Computed values

Calculations on Ca2PtAs2 (space group C2/m) with DFT (r2SCAN) yield an average volume per atom of 23 Å^3/atom.
With DFT-PBEsol, we obtain for a neutral Sc vacancy (site 1 of 4) in Sc8N5 (space group R-3m) (52-atom cell) a density of states within about 0.4 eV of the Fermi energy of 0.489 states/eV per atom.
Calculations on a neutral Sb-on-Al antisite in InAlAsSb (space group P-4m2) (32-atom cell) with hybrid DFT (HSE06) yield a calculated energy of the lowest unoccupied state relative to the highest occupied state of 0.000 eV and a highest spin moment of any atom of 0.000 μ_B.
Calculations on scandium nickel boride (Sc3Ni7B2) (space group C2/m) with DFT (r2SCAN) yield a length of lattice vector a of 8.479 angstrom, a lattice constant b of 4.895 angstrom and a c of 7.448 angstrom.